Computed values

r²SCAN+U gives Sc11CrW12O48 (P2/m) a compression modulus of 219 GPa. HSE06+D3 predicts that zirconium disulfide (ZrS<sub>2</sub>) (No. 164) has a calculated minimum direct band gap of 2.21 eV, a bandgap calculated with spin–orbit coupling (SOC) of 1.37 eV, a volumetric mass density of 4.02 g cm⁻³ and an energy relative to competing phases of -47 meV/atom. When it is measured, the band gap is 1.82 eV and the density is 3.87 g/cm³ (C6 (CdI2 type), 298 K). r2SCAN gives DyY2Ni (Pnma) (remark: 4f moments left out) a magnetic moment per atom of 0.2 μB/atom. r2SCAN predicts that GdAl4 (Imma) has a compression modulus of 79 GPa. HSE06 gives In<sub>5</sub>LiS<sub>8</sub> (No. 111) a calculated band gap E<sub>g</sub> of 2.4 eV. r2SCAN gives Nb<sub>4</sub>CaBaN<sub>8</sub> (No. 162) a shear modulus G of 43 GPa and a Young's modulus E of 113 GPa. perturbation theory for the dielectric response (r²SCAN) predicts that SbS<sub>2</sub> (No. 12) has a high-frequency dielectric constant ε<sub>∞</sub> used in the polaron model of 10.68. r2SCAN gives a CuRbO<sub>2</sub>(110) slab (No. 63) an ionisation energy of 3.5 eV. r2SCAN predicts that Hf<sub>3</sub>ScSi<sub>4</sub> (No. 6) has a volumetric mass density of 8.41 g cm⁻³, an energy relative to competing phases of 8 meV/atom, an atomisation energy per atom of 6.08 eV per atom and a N(E<sub>F</sub>) of 0.36 per eV per atom. r2SCAN gives SnIrO4 (P21/c) a compression modulus of 239 GPa. r²SCAN+rVV10 predicts that InSbSe (No. 11) has a volumetric mass density of 5.97 g cm⁻³ and an atomisation energy per atom of 3.16 eV per atom. r2SCAN gives In<sub>5</sub>Y<sub>3</sub> (No. 63) a formation energy of -0.6 eV per atom.